Task: estimate the r²SCAN+rVV10 result for a single Ru adatom atop a coherently strained Pt monolayer on Ru(0001) (remark: this method missed its lab check on metal adatoms; the added element's arrangement is assumed).
Answer: adsorption energy from the free atom (negative if bound) -3.877 eV

Q: What does PBEsol give for a single Cu adatom atop a coherently strained Zn monolayer on Cu(111) (remark: the same calculation in r2SCAN+rVV10 missed its lab check on metal adatoms; the added element's arrangement is assumed)?
A: The adsorption energy from the free atom (negative if bound) is -2.698 eV.

Task: estimate the r²SCAN+rVV10 result for a single Mg adatom on bare Ti-terminated TiN(111) (remark: this method missed its lab check on metal adatoms; the program warned about an electronic state; the slab's magnetism may be an artefact).
Answer: adsorption energy from the free atom (negative if bound) -2.185 eV

Task: estimate the RPBE result for one Nb adatom on pseudomorphic 2 ML Nb/W(110) (remark: the same calculation in r2SCAN+rVV10 missed its lab check on metal adatoms; functionals disagree on its spin; the added element's arrangement is assumed).
Answer: adsorption energy from the free atom (negative if bound) -4.604 eV

Q: What does RPBE give for an isolated Ge adatom on Mo(110) (remark: not checked against measurements)?
A: The adsorption energy from the free atom (negative if bound) is -4.492 eV.

Q: What does PBEsol give for a single Rh_ad on Si(111) with all top-layer Si atoms singly F-terminated (remark: the same calculation in r2SCAN+rVV10 missed its lab check on metal adatoms; it lies within the top layers, so is no ordinary adatom; an idealized termination)?
A: The adsorption energy from the free atom (negative if bound) is -6.066 eV.

Q: What does PBEsol give for one Mo adatom on strained Ta(110) (εxx = εyy = +3%) (remark: the same calculation in r2SCAN+rVV10 missed its lab check on metal adatoms)?
A: The adsorption energy from the free atom (negative if bound) is -5.941 eV.

Task: estimate the PBEsol result for a single Cu adatom on Ir(111) with a quarter monolayer of Cl (remark: the same calculation in r2SCAN+rVV10 missed its lab check on metal adatoms; the adatom is metastable, as it's lower once it enters or rearranges the surface; the added element's arrangement is assumed).
Answer: adsorption energy from the free atom (negative if bound) -4.038 eV